First-principles data

DFT (r2SCAN) run on underdense amorphous InGaZnO4 of density 5.53 g/cm³, O atom (bonded to 3 In and 1 Ga at 1.84 to 2.61 Å), no defects, quench #5 (remark: such values missed their lab check; a learned potential made the glass) finished: quadrupole coupling C_Q of ¹⁷O = 3.57 MHz, field-gradient asymmetry η = 0.26